Computed values

HSE06 run on Ba2MgGa7 in P-4m2, Ag_Mg, 1 in 4 finished: substitution energy E_sub = 0.24 eV
r2SCAN run on Ba2Pt8As in Cm, neutral Vac_Ba, 33-atom cell finished: average DOS within approximately ±0.4 eV of the Fermi level = 0.539 states/eV per atom
HSE06 run on baryte (BaSO4), (001) slab, 7.1 Å film finished: computed bandgap = 6.78 eV
HSE06 run on Zr2TiGe2(100) in P4/mbm, 10.4 Å film (remark: doubtful: it includes the strain energy of another functional's geometry) finished: γ_surf = 2.33 J/m2
PBEsol run on RhPCl2, isolated sheet (remark: doubtful) finished: IP = 6.95 eV
PBEsol run on LaAuAsH(11-20) in P3m1, 10.8 Å film (remark: doubtful) finished: electron work function = 4.07 eV
HSE06 run on Hf2Zr7 in P-62m finished: average DOS within approximately ±0.4 eV of the Fermi level = 0.808 states/eV per atom
r2SCAN0 run on CsTlIn2I4 in P2/m, neutral Vac_I (next to 1 Cs, 3 In and 2 Tl), 32-atom cell finished: computed maximum bandgap in the neighbourhood of the Fermi energy = 1.624 eV, computed HOMO-LUMO energy gap ΔE_HL = 1.318 eV, total spin magnetic moment of the cell = 1 μ_B, maximum site-projected spin moment = 0.170 μ_B
PBEsol run on In3PSb2(11-20) in P-3m1, 8.0 Å film finished: average DOS within approximately ±0.2 eV of the Fermi level = 0.527 states/eV per atom
MEAM (force field) run on MnFe3 in I4/mmm finished: lowest ω_opt(Γ) (< 0 if imaginary) = 158.2 cm⁻¹
r2SCAN+rVV10 run on Nb2MoWS6Se2 in P1 (remark: doubtful: it includes the strain energy of another functional's geometry) finished: formation energy from the elements = -1.07 eV/atom
r2SCAN run on Ba2MgBi2 in Cmc21, (110) surface, 19.2 Å film finished: IP = 2.85 eV